- amorphous InGaZnO4 with a low mass density of 4.75 g cm⁻³, In atom (neighbours O at 2.09, 2.10, 2.14, 2.21 and 2.22 Å; nearest metal Ga at 2.99 Å; 3.76 Å from the defect) at an O vacancy holding one H (charge 0; as H on metal; the missing O was bonded to 1 In, 1 Ga and 1 Zn; nearest metals In at 1.7 Å, Zn at 2.2 Å, Zn at 3.2 Å, In at 3.4 Å and Ga at 3.4 Å): HSE06 on r²SCAN geometries (remark: not checked against measurements; a learned potential made the glass; this method's Ga and In couplings were 30 to 70% too small in two measured radicals; the isotropic part lacks core polarization; this form is never the stable one in HSE06) isotropic hyperfine constant A_iso of ¹¹⁵In 106 MHz, smallest-magnitude principal value of the ¹¹⁵In hyperfine tensor 103 MHz, intermediate-magnitude principal value of the ¹¹⁵In hyperfine tensor 104 MHz, principal ¹¹⁵In hyperfine coupling constant of greatest magnitude 112 MHz